Simulation summary

crystal & symmetry & functional & remark & energy of mixing from TaRu and NbRu in the P4/mmm structure [meV/atom] \\
\hline
ordered Ta0.5Nb0.5Ru & P4/mmm & optB88-vdW & doubtful: it includes the strain energy of another functional's geometry & 0.840 \\